Computed values

Crystal	Space group	Method	Superconducting transition temperature from anisotropic Eliashberg theory [K]
cubic ReAl4	Im-3m, cubic	anisotropic Eliashberg theory in PBEsol	7.0